Computed values

Sn3S4Se2, nanosheet
functional: r2SCAN+D3(BJ)
remark: doubtful
electron affinity: 5.09 eV

BaInAlTe4 (P4/nbm)
functional: PBEsol
volume: 36.0 Å³/atom